Calculated properties

formula	space group	system	functional	remark	result
cubic RhAl	Pm-3m, No. 221	Sn diffusing by the vacancy mechanism, Sn substituting for Rh together with an Rh vacancy as the initial state, whose lowest-energy solute-vacancy complex places Sn on an Al site	r²SCAN	this method missed its lab check; may not be converged with the cell's size; an upper bound	activation energy of diffusion at a fixed vacancy concentration 3.11 eV
amorphous InGaZnO4 cooled from the melt at 270 K/ps	-	In atom (neighbours O at 2.09, 2.11, 2.20, 2.20 and 2.27 Å; nearest metal Ga at 2.97 Å; 6.0 Å from the defect) at an O vacancy holding one H (charge 0; as H on metal; the missing O was bonded to 2 In, 1 Ga and 1 Zn; nearest metals In at 2.1 Å, Zn at 2.2 Å, In at 2.3 Å, Ga at 3.2 Å and Ga at 3.4 Å)	r²SCAN	a learned potential made the glass; it may ionize in a larger cell; this form is never the stable one in HSE06	net s spin on the atom (in its PAW sphere) 0.006 electrons; net p spin on the atom (in its PAW sphere) 0.001 electrons; net d spin on the atom (in its PAW sphere) 0.000 electrons